When Mn11Si5 [Pm-3m, no. 221] is calculated with r2SCAN, the imaginary dielectric function ε_2 (interband only) at 0.5 eV is 46, the imaginary dielectric function ε_2 (interband only) at 0.75 eV is 34, the imaginary dielectric function ε_2 (interband only) at 1 eV is 31, the imaginary dielectric function ε_2 (interband only) at 1.25 eV is 22, the imaginary dielectric function ε_2 (interband only) at 1.5 eV is 19 and the imaginary dielectric function ε_2 (interband only) at 2 eV is 15.

We ran r²SCAN+rVV10 on FrAs2 [C2/m] and found that its hole effective mass at 4 degrees from the crystallographic c direction is 0.40 mₑ, its hole effective mass along b is 1.7 mₑ and its effective mass of holes at 4° to the bc-plane normal is 2.5 mₑ.